Calculated properties

r2SCAN run on TmWO₄Cl in P-1, no. 2, evaluated at temperature T = 600 K finished: ω at 50% κ_ph accumulation (100 nm grains) = 48 cm-1, ω at 90% κ_ph accumulation (100 nm grains) = 308 cm-1
HSE06 with spin–orbit coupling run on double perovskite La₂ZnPtO₆, n-type conduction finished: Seebeck coefficient (1e+18 cm⁻³ doping, 300 K) = -595 μV/K, Seebeck coefficient (1e+19 cm⁻³ doping, 300 K) = -397 μV/K, Seebeck coefficient (1e+20 cm⁻³ doping, 300 K) = -208 μV/K, Seebeck coefficient (1e+21 cm⁻³ doping, 300 K) = -66 μV/K